Compound	Symmetry	Case	Functional	Remark	Result
α-quartz SiO2	P3221	Cr on Si's site, net spin 2 μB at charge 0 and 3 μB at charge -1	HISS	such values missed their lab check	vertical emission energy for radiative electron capture at charge state 0 2.24 eV; vertical defect-to-conduction-band transition energy, initial charge -1 5.70 eV; classical (Franck-Condon) emission energy for radiative hole capture at charge -1 3.27 eV; vertical optical transition energy for hole ionization at q = 0 6.74 eV
beta-silicon nitride	-	C at an interstitial site, overall spin moment 1 μB when the defect charge is -3, 0 μB when it is -4, metastable arrangement when it is -3	HISS	one charge is never the lowest (negative U); the same atoms are lower as another defect; an unsure charge correction; such values missed their lab check	vertical emission energy for radiative electron capture at charge state -3 0.30 eV; vertical defect-to-conduction-band transition energy, initial charge -4 3.48 eV; classical (Franck-Condon) emission energy for radiative hole capture at charge -4 3.15 eV; vertical optical transition energy for hole ionization at q = -3 6.32 eV
silicon	-	Be at an interstitial site, total magnetization (μB): 0 for q = +2, 1 for q = +1	HSE06	such energies were too low in their lab check	vertical emission energy for radiative electron capture at charge state +2 0.70 eV; vertical defect-to-conduction-band transition energy, initial charge +1 0.86 eV; classical (Franck-Condon) emission energy for radiative hole capture at charge +1 0.28 eV; vertical optical transition energy for hole ionization at q = +2 0.44 eV
baddeleyite-type hafnia	-	Hg substitutional on Hf, total magnetization (μB): 0 for q = +2, 1 for q = +1	DD-r2SCAN	such values missed their lab check	vertical emission energy for radiative electron capture at charge state +2 4.09 eV; vertical defect-to-conduction-band transition energy, initial charge +1 6.43 eV
4H-SiC	P63mc	interstitial Pt, net spin 0 μB at charge +2 and 1 μB at charge +1	HISS	such values missed their lab check	vertical emission energy for radiative electron capture at charge state +2 2.26 eV; vertical defect-to-conduction-band transition energy, initial charge +1 3.48 eV; classical (Franck-Condon) emission energy for radiative hole capture at charge +1 0.20 eV; vertical optical transition energy for hole ionization at q = +2 1.42 eV
monoclinic gallium(III) oxide	-	Li substitutional on Ga, 4-coordinate Ga site, mean Ga–O bond length 1.84 Å, spin-only moments 2 μB (charge 0) and 1 μB (charge -1)	DD-r2SCAN	such values missed their lab check	vertical emission energy for radiative electron capture at charge state 0 1.97 eV; vertical defect-to-conduction-band transition energy, initial charge -1 4.68 eV
monoclinic zirconium dioxide	-	Rh substitutional on Zr, total magnetization (μB): 3 for q = +2, 2 for q = +1	HSE06	the same atoms are lower as another defect; such energies were too low in their lab check	vertical emission energy for radiative electron capture at charge state +2 3.72 eV
gallium nitride	-	vacancy on the Ga sublattice, overall spin moment 0 μB when the defect charge is +1, 1 μB when it is 0, metastable arrangement when it is 0	DD-r2SCAN	the spin is unsure; may be a broken-symmetry spin state; such values missed their lab check	vertical emission energy for radiative electron capture at charge state +1 2.04 eV; vertical defect-to-conduction-band transition energy, initial charge 0 3.25 eV; classical (Franck-Condon) emission energy for radiative hole capture at charge 0 0.44 eV; vertical optical transition energy for hole ionization at q = +1 1.65 eV
bixbyite In2O3	Ia-3	Li on In's site, on the In site with 6 O neighbours at a mean 2.19 Å, net spin 1 μB at charge +1 and 0 μB at charge 0	HISS	the same atoms are lower as another defect; such values missed their lab check	vertical emission energy for radiative electron capture at charge state +1 1.10 eV; vertical defect-to-conduction-band transition energy, initial charge 0 3.32 eV
α-aluminum oxide	-	P substitutional on Al, total magnetization (μB): 1 for q = +1, 0 for q = 0	HISS	one charge is never the lowest (negative U); such values missed their lab check	vertical emission energy for radiative electron capture at charge state +1 2.39 eV; vertical defect-to-conduction-band transition energy, initial charge 0 6.20 eV; classical (Franck-Condon) emission energy for radiative hole capture at charge 0 3.25 eV; vertical optical transition energy for hole ionization at q = +1 7.05 eV
germanium	-	vacancy–Sn complex (V(Ge)–Sn(Ge)), total magnetization (μB): 1 for q = -1, 0 for q = -2	HISS	it has rearranged away from the named sites; depends on the cell's size; such values missed their lab check	vertical emission energy for radiative electron capture at charge state -1 0.60 eV; vertical defect-to-conduction-band transition energy, initial charge -2 0.66 eV; classical (Franck-Condon) emission energy for radiative hole capture at charge -2 0.40 eV; vertical optical transition energy for hole ionization at q = -1 0.46 eV
IGZO	P2/m	N at an interstitial site, ordered-cation model, N↑ − N↓ equivalent to 0 μB at q = +3 and 1 μB at q = +2	HSE06	an unsure charge correction; such energies were too low in their lab check	vertical emission energy for radiative electron capture at charge state +3 0.58 eV; vertical optical transition energy for hole ionization at q = +3 2.44 eV